Simulation summary

amorphous phase of In-Ga-Zn-O with 4:1:1 cation stoichiometry, O atom (of those within 4 Å) whose 1s level changes most at an O vacancy holding one H (charge +1)
functional: HSE06 ΔSCF on r2SCAN geometries
remark: not checked against measurements; a learned potential made the glass; some sites include a lasting rearrangement of the glass
1σ spread of the O 1s core-level binding-energy shift over 21 sites: 0.40 eV

amorphous phase of In-Ga-Zn-O with 1:3:6 cation stoichiometry, O atom (of those within 4 Å) whose 1s level changes most at interstitial H (charge -1)
functional: LAK ΔSCF on r2SCAN geometries
remark: not checked against measurements; a learned potential made the glass; some sites include a lasting rearrangement of the glass; most sites probably have a lower form
1σ spread of the O 1s core-level binding-energy shift over 32 sites: 0.47 eV

amorphous form of InGaZnO4, hydroxyl's O at interstitial H (charge -1; with two electrons trapped on metals)
functional: r2SCAN ΔSCF
remark: a learned potential made the glass; some sites may ionize in a larger cell; some sites aren't minima in HSE06; most sites include a lasting rearrangement of the glass; most sites are probably less stable than at charge +1
1σ spread of the O 1s core-level binding-energy shift over 64 sites: 0.46 eV